Ba1 Pt1 Sr1 (Pnma, No. 62), no spin | r2SCAN meta-GGA | theoretical density 6.09 g/cm^3 | N(E$_F$) 0.291 per eV per atom
I3 Ir1 Y3 (P2$_1$/m, No. 11) | r2SCAN+rVV10 | theoretical density 6.26 g/cm^3 | formation energy with respect to competing phases -19 meV per atom | cohesive energy per atom 4.88 eV per atom | N(E$_F$) 0.40 per eV per atom
Br2 Ge5 In4 Se4 (R$\bar{3}$m, No. 166) | r2SCAN meta-GGA | theoretical density 4.99 g/cm^3 | formation energy with respect to competing phases 49 meV per atom | cohesive energy per atom 3.25 eV per atom
As1 Cd1 Sc1 Se1 (P3m1, No. 156) | r2SCAN meta-GGA | theoretical density 5.32 g/cm^3 | formation energy with respect to competing phases 65 meV per atom | cohesive energy per atom 3.74 eV per atom